Task: estimate the evGW0@r2SCAN result for Mg6GeO8 (Fm-3m) (pressure: 3 GPa).
Answer: calculated lowest direct bandgap 7.610 eV

Task: estimate the HSEsol result for Li2TlPO4 (I-42m).
Answer: calculated lowest direct bandgap 4.471 eV, reciprocal of the direction-averaged inverse hole effective mass 0.872 m0, elastic stiffness constant C11 99.09 GPa, elastic stiffness constant C12 75.60 GPa, elastic stiffness constant C13 42.63 GPa and elastic stiffness constant C33 98.05 GPa

Q: What does HSE12 give for YAuSTe (R-3m)?
A: The calculated lowest direct bandgap is 2.338 eV, the reciprocal of the direction-averaged inverse hole effective mass is 0.599 m0, the polycrystalline shear modulus in the Voigt-Reuss-Hill approximation is 18.44 GPa, the Young's modulus E in the Hill approximation is 50.67 GPa, the elastic stiffness constant C11 is 90.76 GPa and the elastic stiffness constant C12 is 65.87 GPa.

Q: What does evGW0@r2SCAN give for Te2As2S (R-3m) (at 2 GPa)?
A: The calculated lowest direct bandgap is 0.683 eV.